wurtzite cadmium monosulfide, Fe interstitial / DD-RSH-CAM (remark: the guest may have taken a host atom's site) / nearest-neighbour distance d_NN of Fe (neighbour: S), charge +3: 2.27 Å
Fe-doped 2H-WS₂ monolayer (free-standing) with Fe replacing W and a neighbouring adsorbed H atom / HSE06 (remark: such sites, shapes and spins missed their lab check) / d_min(Fe–S) in charge state -2: 2.37 Å / Bader charge of Fe for the defect in charge state -2: 1.19 e / d_min(H–S) in charge state -2: 1.35 Å / Δz of H above the outermost atomic plane (q = -2): 1.09 Å / Bader charge of H for the defect in charge state -2: 0.00 e
1T-HfS2 (P-3m1), Fe on Hf's site / r²SCAN+rVV10 (remark: this charge state isn't settled) / nearest-neighbour distance d_NN of Fe (neighbour: S), charge +1: 2.35 Å / off-center displacement of Fe (charge state +1): 0.02 Å / nearest-neighbour distance d_NN of Fe (neighbour: S), charge 0: 2.35 Å / off-center displacement of Fe (charge state 0): 0.01 Å / nearest-neighbour distance d_NN of Fe (neighbour: S), charge -1: 2.48 Å / off-center displacement of Fe (charge state -1): 0.00 Å
Fe_Mo defect in a free-standing 2H-MoS₂ monolayer / HSE06 (remark: such sites, shapes and spins missed their lab check) / d_min(Fe–S) in charge state -1: 2.42 Å / Bader charge of Fe for the defect in charge state -1: 1.18 e / total magnetic moment (spin only) in charge state -2: 4 μ_B / d_min(Fe–S) in charge state -2: 2.42 Å / Bader charge of Fe for the defect in charge state -2: 1.21 e